Simulation summary

transition-state theory on optB88-vdW//r2SCAN+rVV10 gives MoCl5 adsorbed on a full inhibitor layer of methanesulfonic acid (bound by MeSO3H + OH* → CH3SO3* + H2O; 3.4 per nm²), less one molecule per cell, on amorphous SiO2 surface with an OH density of 4.1 nm⁻² (1.45 nm² cell, gas at 10 Pa) (remark: not checked against measurements; one patch of a glass that a learned potential made; the slab has a lower form; with estimated vibrations) a log₁₀ of the equilibrium fractional surface coverage of the undissociated molecule at 400 °C, reactions excluded of -6.5.
B2GP-PLYP-D3(BJ)//ωB97X-D3(BJ) predicts that gaseous Zr(OH)4 (name: tetrahydroxozirconium) (remark: not checked against measurements) has a first vertical ionization energy of 11.06 eV and an IE_ad of 10.40 eV.
ωB97M-V//PBE0-D3(BJ) predicts that the gas-phase reaction [GeMe2]2 → 2 GeMe2 (remark: not checked against measurements; unsure, as CCSD(T) disagrees; a structure keeps a stray imaginary mode) has a ΔH_diss(298 K) of 127.9 kJ mol⁻¹, a Gibbs free energy change of the reaction at 298 K and 1 bar of 76 kJ mol⁻¹, a Gibbs free energy change of the reaction at 500 K and 1 bar of 41 kJ mol⁻¹ and a Gibbs free energy change of the reaction at 700 K and 1 bar of 7 kJ mol⁻¹.
r2SCAN+rVV10 on rescaled r2SCAN geometries predicts that F trapped at a vacancy in Al in Fm-3m (F next to 3 Al, including the vacancy's formation, F taken from F2 gas) (remark: not checked against measurements) has a solution energy without ZPE correction of -2.48 eV and a solution energy E_sol with r²SCAN ZPE of -2.47 eV.
r2SCAN+rVV10 predicts that a 6-atom copper nucleus on the clean InP(110) surface (lowest flat-lying form) (remark: the flat form isn't level) has a minimum intra-cluster Cu-Cu bond length of 2.26 Å, a closest contact with a surface P atom of 2.15 Å, a sum of the Bader charges of the cluster atoms of 0.08 e, a net Hirshfeld spin moment of the cluster of 0.0 μ_B and a metal–support adhesion energy of the whole cluster, with the free cluster held in its adsorbed shape (positive if bound) of 9.49 eV.
rev-vdW-DF2 predicts that an adsorbed CH3C5H4 layer on iridium (111) (1.03 nm² cell) (remark: a forced packing, past saturation) has a work function of the adsorbate-covered surface at 3.9 per nm² of 3.56 eV and a q_Bader per adsorbate (average, 3.9 nm⁻²) of -0.23 e.
DFT (PBEsol) predicts that an atom of aluminum in place of silicon at the coincidence boundary between (0001)-oriented ruthenium and the Si-terminated (111) face of CoSi2 (one solute atom per 0.86 nm², matched at 7:13 surface cells, rotated by 5.2°, Ru strained by 2% and 2%) (remark: the same calculation in r2SCAN missed its lab check; an idealized interface, with no sites tried inside the Ru; the conductor would break within itself first) has a Rice-Wang embrittlement energy per solute atom, signed negative for embrittlers and positive for cohesion enhancers, solute ending up on the CoSi2 fracture surface of 0.24 eV.
scalar-relativistic ωB97M-V gives the isolated neutral Si–Lu diatomic system (lowest electronic state found, spin-unrestricted) (remark: unlike r2SCAN's) a net number of unpaired electrons at 0.6 Å of 1.
harmonic transition-state theory on optB88-vdW//rev-vdW-DF2 predicts that the reaction Ru(EtCp)* + H* → Ru* + EtCpH* on Ru(10-15) (EtCpH: 1-ethylcyclopentadiene) (remark: the same calculation in rev-vdW-DF2 missed its lab check on barriers; the saddle is only one stage's, and another may be higher; DFT didn't follow the whole path) has a log10 of the forward rate coefficient in s⁻¹ per surface site at 200 °C, for unit coverages of the reactants of -4.5, a log10 of the forward rate coefficient in s⁻¹ per surface site at 300 °C, for unit coverages of the reactants of -1.3, a log10 of the forward rate coefficient in s⁻¹ per surface site at 400 °C, for unit coverages of the reactants of 1.0 and a log10(k_rev/s⁻¹) at 300 °C, per site at unit coverages of 5.9.
r2SCAN-D4//PBE0-D3(BJ) predicts that the gas-phase reaction TeHI → Te + HI (remark: not checked against measurements; the products need a change of spin) has a ΔH‡ (298 K), one step of 152.8 kJ mol⁻¹.
rev-vdW-DF2//r2SCAN+rVV10 predicts that the reaction Mo(NMe2)4 → Mo(NMe2)3* + NMe2* (Mo(NMe2)4 = tetrakis(dimethylamido)molybdenum) at a full inhibitor layer of acetic acid (bound by AcOH → C2H3O2* + ½ H2; 7.4 per nm²) on pristine W(110) (1.48 nm² cell) (remark: not checked against measurements; from a constrained structure, not a true saddle; the inhibitors move aside, over an unknown barrier) has a transition-state energy relative to the separated reactants of 7.65 eV, a surface reaction barrier starting from the adsorbed state of 8.13 eV and a shift of the transition-state energy by the inhibitor, inhibited less uninhibited surface, each at its best site of 11.89 eV.
ωB97M-V/SMD//B3LYP-D4 gives the aqueous cleavage of the Si-O bond of Si(OH)-O at a corner of the cube Si8O12, whose other corners bear H (a cluster model of SiO2) by OH⁻ (3 further explicit waters, etchant at 1 mol/L, associative path) (remark: this method missed its lab check) an electronic part (gas phase) of the Gibbs activation barrier at 25 °C of 48.1 kJ mol⁻¹, an implicit solvation contribution to the free energy barrier at 25 °C of 15.5 kJ mol⁻¹, a zero-point vibrational energy (ZPVE) contribution to the Gibbs energy of activation at 25 °C of -2.2 kJ mol⁻¹, a thermal enthalpy contribution to the Gibbs free energy of activation at 25 °C of -4.1 kJ mol⁻¹ and a −TΔS contribution to ΔG‡ at 25 °C of 10.8 kJ mol⁻¹.
PBE0-D3(BJ)//ωB97X-D3(BJ) gives the gas-phase ligand exchange Ti(N(CH3)2)3Cp + AlH3 → TiH(N(CH3)2)2Cp + AlH2(N(CH3)2) (remark: not checked against measurements; the saddle lies below the separated products; part of the path wasn't followed, so the barrier may be higher) an activation enthalpy ΔH‡ at 298 K relative to separated reactants (singlet pathway) of -104.0 kJ mol⁻¹.
rev-vdW-DF2 gives the decomposition of surface-bound CHCHO to surface-bound C2H2 and oxygen adatom on Mo(321) a C-O bond length in the transition state (breaking bond) of 1.70 Å, a magnitude of the TS imaginary frequency with the slab atoms held fixed of 428 1/cm, a net Bader charge of the adsorbate at the transition state of -1.69 e and a ΔE_ZPE‡ for the forward reaction of -0.07 eV.
r2SCAN with semicore states gives an O atom (bonded to 3 In and 1 Zn at 1.98 to 2.35 Å) in amorphous InGaZnO4 cooled from the melt at 270 K/ps (defect-free, quenched sample 2) (remark: such values missed their lab check; a learned potential made the glass) an oxygen-17 quadrupolar coupling C_Q of 2.77 MHz.
ωB97M-V//ωB97X-D3(BJ) gives the gas-phase dissociative electron attachment e⁻ + SiH3(OMe) → SiH2(OMe) + H⁻ (remark: not checked against measurements) a thermodynamic energy threshold E_thr at 0 K of 3.18 eV.
rev-vdW-DF2 predicts that Sc_Mo in free-standing monolayer 2H-MoTe2 (remark: a lower bound, as the guest's own compounds aren't counted; not checked against measurements) has a neutral defect formation energy under Mo-rich conditions, with μ_Sc referenced to hcp Sc of -0.48 eV and a neutral defect formation energy under Te-rich conditions, with μ_Sc referenced to hcp Sc of -1.01 eV.
LDA on rescaled PBEsol geometries predicts that the densely packed, square-faceted A step on the (111) facet of copper in Fm-3m (unreconstructed, one layer high) (remark: the same calculation in r2SCAN+rVV10 missed its lab check; not resolved from 1) has a step line energy normalized to that of the B step (close-packed, triangular microfacet) of 1.05.
RPBE on rescaled r2SCAN geometries predicts that interstitial C in TiSi2 in Fddd (most stable site, C next to 4 Si, C taken from diamond) (remark: not checked against measurements) has a solution energy without ZPE correction of 1.97 eV.
ωB97M-V//ωB97X-D3(BJ) predicts that gaseous Zn(OSiH3) (name: (siloxo)zinc) has an anion energy change on optimisation from the neutral molecule's geometry of -0.24 eV.
rev-vdW-DF2 gives Mo_Se in free-standing monolayer 2H-WSe2 a q at E_F = E_VBM + E_g/2 of 0.00 e.
HSE06 hybrid DFT predicts that Fe on Zn's site in ZnTe in F-43m (with the pure elements as reservoirs) (remark: a hybrid suits this metal reservoir poorly; not checked against measurements) has a defect formation enthalpy with the Fermi energy at midgap of 0.54 eV, a lowest-formation-energy charge state at midgap of 0.00 e, a formation energy (charge 0, Fermi level at VBM) of 0.54 eV and a formation energy (charge -1, Fermi level at VBM) of 2.32 eV.
optB86b-vdW predicts that a heterostructure of monolayer MoS2 on polar monolayer CuInP2Se6 (2×2 on 1×1 cells, the polar layer strained to fit, the polar layer's dipole towards MoS2, which lies on its side with the Cu) (remark: not checked against measurements) has a VB edge position relative to E_vac on the upper side of -5.505 eV and an E_C − E_vac,top of -4.426 eV.
PW6B95-D3(BJ)//ωB97X-D3(BJ) predicts that HfF4 + HCOOH → Hf(HCOO)F3 + HF (gas-phase protonolysis) (remark: the same calculation in ωB97M-V missed its lab check on transition metals' reaction enthalpies) has an enthalpy of reaction at 298 K of 11.5 kJ mol⁻¹.
HSE06 on r2SCAN geometries gives an O atom (bonded to 1 Ga and 3 Zn at 1.92 to 2.08 Å) in a-Ga-Zn-O (cation ratio Ga:Zn = 1:2) (defect-free, quenched sample 1) (remark: such values missed their lab check; a learned potential made the glass) an oxygen-17 quadrupolar coupling C_Q of -2.24 MHz.
rev-vdW-DF2 predicts that gaseous Y(C2H12B2N)3(thf) (C2H12B2N has SMILES [BH3-][N+]([BH3-])(C)C) (from the crystal with space group Pca21, 8 formula units per primitive cell) has a permanent electric dipole moment (μ) of 4.16 D, a mean bond length ⟨d(Y–O)⟩ of 2.478 Å and a mean bond length ⟨d(Y–B)⟩ of 2.774 Å.
ωB97X-D3(BJ) gives gaseous AsClBr2⁻ (doublet, anion of: dibromochloroarsine) an As-Cl internuclear distance of 2.184 Å, a center-to-ligand As-Br separation of 2.603 Å, an angle subtended at As by two Br atoms of 175 degrees and a ∠Br–As–Cl of 93 degrees.
RPBE//r2SCAN+rVV10 gives the reaction La(OH)* + 2 F* → La vacancy + LaF2(OH)(g) at a top La atom (originally bonded to 9 F) on LaF3(0001) slab (1.33 nm² cell) (remark: not checked against measurements) an E_des(etch product) of 3.09 eV.
HISS predicts that Ga_Hf near the a-HfO2/a-InGaZn4O7 interface (6.1 Å into the amorphous HfO2 from interface 1, at a site bonded to 7 O) (remark: one site in one model; includes a wider rearrangement of the stack; the same calculation in HSE06 missed its lab check) has a +1/-1 CTL referenced to the VBM of amorphous InGaZn4O7 of 2.21 eV.
r2SCAN on HSE06 geometries gives a Ga_Sn center in rutile tin dioxide in P42/mnm (charge 0, spin 1/2, about C2v symmetry, nucleus: O with 2 Sn at 2.19 Å and 1 Ga at 2.20 Å, with the most spin) an e²qQ/h for ¹⁷O of -8.42 MHz and a local spin population from Voronoi analysis of 0.686 electrons.
ωB97M-V//ωB97X-D3(BJ) predicts that the gas-phase ion-pair formation e⁻ + SnH3(NHtBu) → SnH3⁻ + NHtBu⁺ (rearranged) + e⁻ (remark: not checked against measurements) has a thermodynamic energy threshold E_thr at 0 K of 5.93 eV.
r2SCAN+rVV10 gives P42/nmc-phase ZrO2 with 6.25% Al and 6.25% Sc cation substitution, compensated by vacancies on 3.12% of the O sites (stress-free, one quasi-random Zr28Al2Sc2O62 cell) (remark: the tetragonal cell is distorted, and is tetragonal only on average) an O effective coordination number of 3.2 and a mean bond length around O of 2.115 Å.